First-principles data

With transition-state theory on rev-vdW-DF2//r2SCAN+rVV10, we obtain for tricarbonyl(trimethylenemethane)ruthenium adsorbed on a full inhibitor layer of 3-hexyne (bound by hexyne → C6H9* + ½ H2; 2.8 per nm²), less one molecule per cell, on bare TiN(100) (1.78 nm² cell, gas at 10 Pa) (remark: not checked against measurements; its electronic state is in doubt; with estimated vibrations) a log10 of the equilibrium site occupancy (fraction of sites) by the intact molecule at 250 °C, neglecting reactions of -8.8.
With transition-state theory on optB88-vdW//r2SCAN+rVV10, we obtain for MoCl5 adsorbed on a full inhibitor layer of butanal (bound by butanal → C4H7O* + ½ H2; 5.9 per nm²), less one molecule per cell, on clean (110) surface of molybdenum (10 Pa gas pressure, 1.54 nm² cell) (remark: not checked against measurements; each molecule is taken to wait as the bound ion; the adsorbed precursor is ionized, so this holds only at about one per cell; with estimated vibrations) a log10 of the equilibrium site occupancy (fraction of sites) by the intact molecule at 400 °C, neglecting reactions of -1.4.
Calculations on tricarbonyl(trimethylenemethane)ruthenium adsorbed on a full inhibitor layer of butanal (bound by butanal → C4H7O* + ½ H2; 3.8 per nm²) on clean (0001) surface of ruthenium (10 Pa gas pressure, 1.57 nm² cell) with transition-state theory on optB88-vdW//r2SCAN+rVV10 (remark: not checked against measurements; with estimated vibrations) yield a log10 of the equilibrium site occupancy (fraction of sites) by the intact molecule at 250 °C, neglecting reactions of -7.4.
With transition-state theory on r2SCAN+rVV10, we obtain for octylphosphonic acid adsorbed on methylated a-SiO$_{2}$ representing SiOCH, with surface densities of 2.8 nm⁻² for Si-CH$_{3}$ and 1.4 nm⁻² for OH (10 Pa gas pressure, 2.90 nm² cell) (remark: not checked against measurements; one patch of a glass that a learned potential made; the slab may have a lower form) a log10 of the equilibrium site occupancy (fraction of sites) by the intact molecule at 250 °C, neglecting reactions of -3.2.
With transition-state theory on r2SCAN+rVV10, we obtain for MoO2Cl2 adsorbed on a full inhibitor layer of acetylacetone (enol) (bound by Hacac + OH* → C5H7O2* + H2O; 3.0 per nm²), less one molecule per cell, on hydroxylated m-ZrO$_{2}$(-111) with 4.5 bridging OH/nm² (10 Pa gas pressure, 1.33 nm² cell) (remark: not checked against measurements; the reference layer relaxed to a lower form; with estimated vibrations) a log10 of the equilibrium site occupancy (fraction of sites) by the intact molecule at 400 °C, neglecting reactions of -4.6.
Calculations on tetrakis(dimethylamido)hafnium adsorbed on a full inhibitor layer of trichloro(propyl)silane (bound by Si(nPr)Cl3 → SiC3H7Cl2* + Cl*; 2.0 per nm²), less one molecule per cell, on clean (111) surface of copper (10 Pa gas pressure, 1.48 nm² cell) with transition-state theory on rev-vdW-DF2//r2SCAN+rVV10 (remark: not checked against measurements; with estimated vibrations) yield a log10 of the equilibrium site occupancy (fraction of sites) by the intact molecule at 250 °C, neglecting reactions of -5.4.
Calculations on MoO2Cl2 adsorbed on a full inhibitor layer of pinacolborane (bound by HBpin + H* → BC6H12O2* + H2; 1.7 per nm²), less one molecule per cell, on amorphous Si$_{3}$N$_{4}$ with 4.3×10¹⁴ cm⁻² NH$_{2}$ and 4.3×10¹⁴ cm⁻² NH (10 Pa gas pressure, 1.16 nm² cell) with transition-state theory on optB88-vdW//r2SCAN+rVV10 (remark: not checked against measurements; one patch of a glass that a learned potential made; the slab has a lower form; with estimated vibrations) yield a log10 of the equilibrium site occupancy (fraction of sites) by the intact molecule at 400 °C, neglecting reactions of -1.9.
With transition-state theory on rev-vdW-DF2//r2SCAN+rVV10, we obtain for bis(ethylcyclopentadienyl)ruthenium adsorbed on a full inhibitor layer of bis(dimethylamino)dimethylsilane (bound by SiMe2(NMe2)2 → SiC4H12N* + C2H6N*; 1.3 per nm²), less one molecule per cell, on clean (110) surface of tungsten (10 Pa gas pressure, 1.48 nm² cell) (remark: not checked against measurements; with estimated vibrations) a log10 of the equilibrium site occupancy (fraction of sites) by the intact molecule at 250 °C, neglecting reactions of 0.0.
Calculations on dicarbonyl(methylcyclopentadienyl)(nitrosyl)molybdenum adsorbed on a full inhibitor layer of (dimethylamino)trimethylsilane (bound by SiMe3(NMe2) + H* → SiC3H9* + C2H7N; 2.7 per nm²) on amorphous Al$_{2}$O$_{3}$ with 7.2 OH/nm² (10 Pa gas pressure, 1.11 nm² cell) with transition-state theory on ωB97M-V//r2SCAN+rVV10 (remark: not checked against measurements; one patch of a glass that a learned potential made; the slab has a lower form; with estimated vibrations) yield a log10 of the equilibrium site occupancy (fraction of sites) by the intact molecule at 250 °C, neglecting reactions of -6.6.
With transition-state theory on r2SCAN+rVV10, we obtain for tetrakis(dimethylamido)hafnium adsorbed on a full inhibitor layer of acetylacetone (enol) (bound by Hacac → C5H7O2* + ½ H2; 2.4 per nm²) on bare Pt(111) (1.67 nm² cell, gas at 10 Pa) (remark: not checked against measurements; with estimated vibrations) a log10 of the equilibrium site occupancy (fraction of sites) by the intact molecule at 250 °C, neglecting reactions of -10.3.
Calculations on butanethiol adsorbed on Si(100) (2×1) reconstructed surface with every dimer atom capped by one H (10 Pa gas pressure, 1.18 nm² cell) with transition-state theory on HSE06-D3(BJ)//r2SCAN+rVV10 (remark: not checked against measurements) yield a log10 of the equilibrium site occupancy (fraction of sites) by the intact molecule at 250 °C, neglecting reactions of -8.5.
With transition-state theory on rev-vdW-DF2//r2SCAN+rVV10, we obtain for HfCl4 adsorbed on a full inhibitor layer of (dimethylamino)trimethylsilane (bound by SiMe3(NMe2) → SiC3H9* + C2H6N*; 1.3 per nm²), less one molecule per cell, on clean C54-TiSi$_{2}$(001) (10 Pa gas pressure, 1.57 nm² cell) (remark: not checked against measurements; its electronic state is in doubt; the slab has a lower form; with estimated vibrations) a log10 of the equilibrium site occupancy (fraction of sites) by the intact molecule at 250 °C, neglecting reactions of 0.0.
Calculations on bis(cyclopentadienyl)dimethylhafnium adsorbed on amorphous Ta2O5 with 4.7 OH per nm² (1.27 nm² cell, gas at 10 Pa) with transition-state theory on rev-vdW-DF2//r2SCAN+rVV10 (remark: not checked against measurements; one patch of a glass that a learned potential made; the slab has a lower form) yield a log10 of the equilibrium site occupancy (fraction of sites) by the intact molecule at 250 °C, neglecting reactions of -4.8.
With transition-state theory on optB88-vdW//r2SCAN+rVV10, we obtain for tetrakis(dimethylamido)hafnium adsorbed on a full inhibitor layer of butylamine (bound by BuNH2 + OH* → C4H10N* + H2O; 4.2 per nm²) on amorphous HfO$_{2}$ with 6.7 OH/nm² (10 Pa gas pressure, 1.19 nm² cell) (remark: not checked against measurements; one patch of a glass that a learned potential made; with estimated vibrations) a log10 of the equilibrium site occupancy (fraction of sites) by the intact molecule at 250 °C, neglecting reactions of -6.2.
With transition-state theory on optB88-vdW//r2SCAN+rVV10, we obtain for PCl3 adsorbed on bare Ge(100) slab with buckled Ge–Ge dimers in p(2×2) periodicity (10 Pa gas pressure, 1.28 nm² cell) (remark: not checked against measurements) a log10 of the equilibrium site occupancy (fraction of sites) by the intact molecule at 250 °C, neglecting reactions of -6.0.